Compound & Space group & Case & Method & Remark & Result \\
\hline
4H-SiC & P63mc & As on Si's site, in its lowest form at each charge & DD-r²SCAN & not checked against measurements & lowest principal value of the elastic dipole (positive if it expands the crystal) (charge +1, Fermi level at the valence band top) 0.1 eV; middle principal value of the elastic dipole (positive if it expands the crystal) (charge +1, Fermi level at the valence band top) 4.1 eV; highest principal value of the elastic dipole (positive if it expands the crystal) (charge +1, Fermi level at the valence band top) 4.1 eV \\
zircon-type hafnium silicate & - & Si vacancy (V_Si), global-minimum configuration found for each charge state & DFT-HSE06 & a doubtful state; not checked against measurements & lowest principal value of the elastic dipole (positive if it expands the crystal) (charge -4, Fermi level at the valence band top) 6.2 eV; middle principal value of the elastic dipole (positive if it expands the crystal) (charge -4, Fermi level at the valence band top) 7.9 eV; highest principal value of the elastic dipole (positive if it expands the crystal) (charge -4, Fermi level at the valence band top) 22.4 eV \\
zincblende indium phosphide & - & Cl interstitial defect (Cl_i), in the lowest-energy configuration along its migration path & DFT-PBEsol & the same calculation in r2SCAN missed its lab check & lowest principal value of the elastic dipole (positive if it expands the crystal) (charge +1, Fermi level at the valence band top) 5.6 eV; middle principal value of the elastic dipole (positive if it expands the crystal) (charge +1, Fermi level at the valence band top) 7.1 eV; highest principal value of the elastic dipole (positive if it expands the crystal) (charge +1, Fermi level at the valence band top) 18.2 eV \\
wurtzite GaN & P63mc & As on Ga's site, in its lowest form at each charge & DD-r²SCAN & not checked against measurements & lowest principal value of the elastic dipole (positive if it expands the crystal) (charge +2, Fermi level at the valence band top) -3.6 eV; middle principal value of the elastic dipole (positive if it expands the crystal) (charge +2, Fermi level at the valence band top) 2.3 eV; highest principal value of the elastic dipole (positive if it expands the crystal) (charge +2, Fermi level at the valence band top) 2.3 eV \\
zincblende Si0.5Ge0.5 & - & Y dopant on a Si site (Y_Si), alloy with ordered site occupancies, energetically preferred defect structure taken separately for each charge & DD-r²SCAN & not checked against measurements & lowest principal value of the elastic dipole (positive if it expands the crystal) (charge +1, Fermi level at the valence band top) 3.6 eV; middle principal value of the elastic dipole (positive if it expands the crystal) (charge +1, Fermi level at the valence band top) 7.0 eV; highest principal value of the elastic dipole (positive if it expands the crystal) (charge +1, Fermi level at the valence band top) 12.4 eV \\
hafnia & Pca2_1 & Ti–vacancy defect pair (Ti_Hf–V_Hf), global-minimum configuration found for each charge state & DD-r²SCAN & not checked against measurements & lowest principal value of the elastic dipole (positive if it expands the crystal) (charge -2, Fermi level at the valence band top) -7.4 eV; middle principal value of the elastic dipole (positive if it expands the crystal) (charge -2, Fermi level at the valence band top) 4.9 eV; highest principal value of the elastic dipole (positive if it expands the crystal) (charge -2, Fermi level at the valence band top) 14.2 eV \\
beta-gallium(III) oxide & C2/m & C–Si defect pair (C_O–Si_Ga), global-minimum configuration found for each charge state & DFT-HSE06 & not checked against measurements & lowest principal value of the elastic dipole (positive if it expands the crystal) (charge -1, Fermi level at the valence band top) 1.9 eV; middle principal value of the elastic dipole (positive if it expands the crystal) (charge -1, Fermi level at the valence band top) 2.0 eV; highest principal value of the elastic dipole (positive if it expands the crystal) (charge -1, Fermi level at the valence band top) 7.1 eV \\
wurtzite aluminum nitride & P6_3mc & Zn–vacancy defect pair (Zn_Al–V_N), global-minimum configuration found for each charge state & DFT-HSE06 & not checked against measurements & lowest principal value of the elastic dipole (positive if it expands the crystal) (charge 0) 0.2 eV; middle principal value of the elastic dipole (positive if it expands the crystal) (charge 0) 1.6 eV; highest principal value of the elastic dipole (positive if it expands the crystal) (charge 0) 2.2 eV \\
hexagonal La2O3 & P-3m1 & Ge on La's site, in its lowest form at each charge & DFT-r2SCAN & not checked against measurements & lowest principal value of the elastic dipole (positive if it expands the crystal) (charge +1, Fermi level at the valence band top) -8.6 eV; middle principal value of the elastic dipole (positive if it expands the crystal) (charge +1, Fermi level at the valence band top) -8.6 eV; highest principal value of the elastic dipole (positive if it expands the crystal) (charge +1, Fermi level at the valence band top) 4.8 eV \\
α-aluminum oxide & - & O–O defect pair (O_i–O_i), global-minimum configuration found for each charge state & DD-r²SCAN & the supercell may bias an open shell's anisotropy; not checked against measurements & lowest principal value of the elastic dipole (positive if it expands the crystal) (charge +2, Fermi level at the valence band top) 30.1 eV; middle principal value of the elastic dipole (positive if it expands the crystal) (charge +2, Fermi level at the valence band top) 36.7 eV; highest principal value of the elastic dipole (positive if it expands the crystal) (charge +2, Fermi level at the valence band top) 50.1 eV \\
α-quartz silica & - & B–C defect pair (B_Si–C_O), global-minimum configuration found for each charge state & DFT-r2SCAN & the supercell may bias an open shell's anisotropy; not checked against measurements & lowest principal value of the elastic dipole (positive if it expands the crystal) (charge 0) -12.9 eV; middle principal value of the elastic dipole (positive if it expands the crystal) (charge 0) -1.2 eV; highest principal value of the elastic dipole (positive if it expands the crystal) (charge 0) 10.3 eV \\
diamond-cubic germanium & - & N on a lattice site (N_Ge), global-minimum configuration found for each charge state & DFT-r2SCAN & - & lowest principal value of the elastic dipole (positive if it expands the crystal) (charge -1, Fermi level at the valence band top) -14.5 eV; middle principal value of the elastic dipole (positive if it expands the crystal) (charge -1, Fermi level at the valence band top) -14.5 eV; highest principal value of the elastic dipole (positive if it expands the crystal) (charge -1, Fermi level at the valence band top) 4.1 eV \\
ordered Hf0.5Zr0.5O2 & Pc & C–N defect pair (C_O–N_O), alloy with ordered site occupancies, energetically preferred defect structure taken separately for each charge & DFT-r2SCAN & the supercell may bias an open shell's anisotropy; not checked against measurements & lowest principal value of the elastic dipole (positive if it expands the crystal) (charge 0) -11.6 eV; middle principal value of the elastic dipole (positive if it expands the crystal) (charge 0) 8.1 eV; highest principal value of the elastic dipole (positive if it expands the crystal) (charge 0) 17.5 eV \\
monoclinic zirconium dioxide & P2_1/c & Cu dopant on a Zr site (Cu_Zr), global-minimum configuration found for each charge state & DFT-r2SCAN & the spin is unsure; not checked against measurements & lowest principal value of the elastic dipole (positive if it expands the crystal) (charge -1, Fermi level at the valence band top) -7.5 eV; middle principal value of the elastic dipole (positive if it expands the crystal) (charge -1, Fermi level at the valence band top) 0.7 eV; highest principal value of the elastic dipole (positive if it expands the crystal) (charge -1, Fermi level at the valence band top) 1.1 eV \\
diamond (carbon) & - & divacancy (V2) (V_C–V_C), global-minimum configuration found for each charge state & DD-r²SCAN & the spin is unsure & lowest principal value of the elastic dipole (positive if it expands the crystal) (charge 0) -10.4 eV; middle principal value of the elastic dipole (positive if it expands the crystal) (charge 0) 2.8 eV; highest principal value of the elastic dipole (positive if it expands the crystal) (charge 0) 10.7 eV \\
cuprite copper(I) oxide & - & N dopant on an O site (N_O), global-minimum configuration found for each charge state & DD-r²SCAN & the supercell may bias an open shell's anisotropy; not checked against measurements & lowest principal value of the elastic dipole (positive if it expands the crystal) (charge +1, Fermi level at the valence band top) -2.0 eV; middle principal value of the elastic dipole (positive if it expands the crystal) (charge +1, Fermi level at the valence band top) -1.8 eV; highest principal value of the elastic dipole (positive if it expands the crystal) (charge +1, Fermi level at the valence band top) 0.4 eV \\
diamond cubic silicon & Fd-3m & Sn–C defect pair (Sn_Si–C_i), global-minimum configuration found for each charge state & DFT-r2SCAN & - & lowest principal value of the elastic dipole (positive if it expands the crystal) (charge -1, Fermi level at the valence band top) 1.2 eV; middle principal value of the elastic dipole (positive if it expands the crystal) (charge -1, Fermi level at the valence band top) 9.4 eV; highest principal value of the elastic dipole (positive if it expands the crystal) (charge -1, Fermi level at the valence band top) 22.2 eV \\
zincite (zinc oxide) & - & Mn dopant on a Zn site (Mn_Zn), global-minimum configuration found for each charge state & DFT-HSE06 & not checked against measurements & lowest principal value of the elastic dipole (positive if it expands the crystal) (charge 0) 2.4 eV; middle principal value of the elastic dipole (positive if it expands the crystal) (charge 0) 2.6 eV; highest principal value of the elastic dipole (positive if it expands the crystal) (charge 0) 2.6 eV \\
IGZO & P2/m & vanadium dopant on a Ga site, no cation disorder, lowest-energy defect geometry at each charge & DFT-r2SCAN & the supercell may bias an open shell's anisotropy; not checked against measurements & lowest principal value of the elastic dipole (positive if it expands the crystal) (charge 0) 1.2 eV; middle principal value of the elastic dipole (positive if it expands the crystal) (charge 0) 2.1 eV; highest principal value of the elastic dipole (positive if it expands the crystal) (charge 0) 2.4 eV \\
zinc-blende AlAs & F-43m & interstitial B, in the lowest form on its migration path & DFT-HSE06 & a rival form or path lies close; not checked against measurements & lowest principal value of the elastic dipole (positive if it expands the crystal) (charge +1, Fermi level at the valence band top) 6.4 eV; middle principal value of the elastic dipole (positive if it expands the crystal) (charge +1, Fermi level at the valence band top) 6.4 eV; highest principal value of the elastic dipole (positive if it expands the crystal) (charge +1, Fermi level at the valence band top) 14.5 eV \\
cubic scandia & Ia-3 & Zr dopant on a Sc site (Zr_Sc), global-minimum configuration found for each charge state & DFT-HSE06 & not checked against measurements & lowest principal value of the elastic dipole (positive if it expands the crystal) (charge -1, Fermi level at the valence band top) 4.7 eV; middle principal value of the elastic dipole (positive if it expands the crystal) (charge -1, Fermi level at the valence band top) 7.4 eV; highest principal value of the elastic dipole (positive if it expands the crystal) (charge -1, Fermi level at the valence band top) 9.4 eV \\
beta-silicon nitride & - & Pt dopant on a Si site (Pt_Si), global-minimum configuration found for each charge state & DD-r²SCAN & not checked against measurements & lowest principal value of the elastic dipole (positive if it expands the crystal) (charge 0) -3.1 eV; middle principal value of the elastic dipole (positive if it expands the crystal) (charge 0) 7.7 eV; highest principal value of the elastic dipole (positive if it expands the crystal) (charge 0) 24.0 eV \\
hexagonal germania & - & Y dopant on a Ge site (Y_Ge), global-minimum configuration found for each charge state & DFT-r2SCAN & not checked against measurements & lowest principal value of the elastic dipole (positive if it expands the crystal) (charge -1, Fermi level at the valence band top) 2.1 eV; middle principal value of the elastic dipole (positive if it expands the crystal) (charge -1, Fermi level at the valence band top) 4.7 eV; highest principal value of the elastic dipole (positive if it expands the crystal) (charge -1, Fermi level at the valence band top) 8.6 eV \\
B1 magnesium oxide & - & Na–vacancy defect pair (Na_Mg–V_O), global-minimum configuration found for each charge state & DFT-r2SCAN & not checked against measurements & lowest principal value of the elastic dipole (positive if it expands the crystal) (charge +1, Fermi level at the valence band top) 5.4 eV; middle principal value of the elastic dipole (positive if it expands the crystal) (charge +1, Fermi level at the valence band top) 10.0 eV; highest principal value of the elastic dipole (positive if it expands the crystal) (charge +1, Fermi level at the valence band top) 10.0 eV \\
BN & F-43m & vacancy of B, in its lowest form at each charge & DD-r²SCAN & not checked against measurements & lowest principal value of the elastic dipole (positive if it expands the crystal) (charge -2, Fermi level at the valence band top) 0.5 eV; middle principal value of the elastic dipole (positive if it expands the crystal) (charge -2, Fermi level at the valence band top) 9.8 eV; highest principal value of the elastic dipole (positive if it expands the crystal) (charge -2, Fermi level at the valence band top) 9.8 eV \\
zincblende gallium phosphide & - & interstitial P (P_i), global-minimum configuration found for each charge state & DFT-HSE06 & not checked against measurements & lowest principal value of the elastic dipole (positive if it expands the crystal) (charge 0) 5.5 eV; middle principal value of the elastic dipole (positive if it expands the crystal) (charge 0) 9.0 eV; highest principal value of the elastic dipole (positive if it expands the crystal) (charge 0) 21.3 eV \\
bixbyite indium(III) oxide & - & O–O defect pair (O_i–O_i), global-minimum configuration found for each charge state & HSEsol & the supercell may bias an open shell's anisotropy; not checked against measurements & lowest principal value of the elastic dipole (positive if it expands the crystal) (charge +1, Fermi level at the valence band top) 13.7 eV; middle principal value of the elastic dipole (positive if it expands the crystal) (charge +1, Fermi level at the valence band top) 19.6 eV; highest principal value of the elastic dipole (positive if it expands the crystal) (charge +1, Fermi level at the valence band top) 25.5 eV \\